Calculations on K<sub>3</sub>AuSn<sub>4</sub> [Pmmn] with r²SCAN+rVV10 yield a crystal density of 4.66 g/cm3, a formation energy ΔE<sub>cp</sub> relative to the most competing phases of -21 meV per atom and a cohesive energy E<sub>c</sub> of 2.90 eV per atom.
With r²SCAN+rVV10, we obtain for SbS2 [C2/m] a crystal density of 4.30 g/cm3, a formation energy ΔE<sub>cp</sub> relative to the most competing phases of 7 meV per atom and a cohesive energy E<sub>c</sub> of 3.24 eV per atom.
With DFT (r2SCAN), we obtain for YNb<sub>3</sub>O<sub>9</sub> [P2<sub>1</sub>/m] a crystal density of 5.29 g/cm3, a formation energy ΔE<sub>cp</sub> relative to the most competing phases of 16 meV per atom and a cohesive energy E<sub>c</sub> of 6.91 eV per atom.
Calculations on Hf<sub>3</sub>N [R-3c] with DFT (r2SCAN) yield a crystal density of 13.16 g/cm3, a formation energy ΔE<sub>cp</sub> relative to the most competing phases of 23 meV per atom, a cohesive energy E<sub>c</sub> of 7.00 eV per atom and a density of states at the Fermi level of 0.66 per eV per atom.
Calculations on HfRhSi [Pnma] with DFT (r2SCAN) yield a crystal density of 10.97 g/cm3, a formation energy ΔE<sub>cp</sub> relative to the most competing phases of -60 meV per atom, a cohesive energy E<sub>c</sub> of 6.61 eV per atom and a density of states at the Fermi level of 0.64 per eV per atom.
With DFT (r2SCAN), we obtain for stannite-type Cu<sub>2</sub>CdSiTe<sub>4</sub> a crystal density of 5.78 g/cm3, a formation energy ΔE<sub>cp</sub> relative to the most competing phases of 10 meV per atom and a cohesive energy E<sub>c</sub> of 3.06 eV per atom. Experiment gives it a density of 5.86 g/cm³ (stannite, 300 K, X-ray).
With r²SCAN+rVV10, we obtain for Y<sub>3</sub>CuGeSe<sub>7</sub> [P6<sub>3</sub>] a crystal density of 5.73 g/cm3, a formation energy ΔE<sub>cp</sub> relative to the most competing phases of -16 meV per atom and a cohesive energy E<sub>c</sub> of 4.84 eV per atom. In the lab, it shows a density of 5.773 g/cm³ (hexagonal, calculated from X-ray cell).
With DFT (r2SCAN), we obtain for Mg<sub>4</sub>ZnSe<sub>5</sub> [Cmc2<sub>1</sub>] a crystal density of 3.62 g/cm3, a formation energy ΔE<sub>cp</sub> relative to the most competing phases of 7 meV per atom and a cohesive energy E<sub>c</sub> of 3.44 eV per atom.
Calculations on Mg<sub>2</sub>MnGa<sub>3</sub> [Cmcm] with DFT (r2SCAN) yield a crystal density of 5.11 g/cm3, a formation energy ΔE<sub>cp</sub> relative to the most competing phases of -10 meV per atom, a cohesive energy E<sub>c</sub> of 2.73 eV per atom and a density of states at the Fermi level of 0.32 per eV per atom.
Calculations on TlBa2TaO6 [Fm-3m] with DFT (r2SCAN) yield a crystal density of 8.38 g/cm3, a formation energy ΔE<sub>cp</sub> relative to the most competing phases of -35 meV per atom and a cohesive energy E<sub>c</sub> of 5.79 eV per atom.
Calculations on Mg2NbN3 [Cmc21] with DFT (r2SCAN) yield a crystal density of 3.86 g/cm3, a formation energy ΔE<sub>cp</sub> relative to the most competing phases of 44 meV per atom and a cohesive energy E<sub>c</sub> of 5.23 eV per atom.
Calculations on Ba2CuUO6 [I4/m] with r²SCAN+U yield a crystal density of 7.50 g/cm3 and a formation energy ΔE<sub>cp</sub> relative to the most competing phases of 16 meV per atom.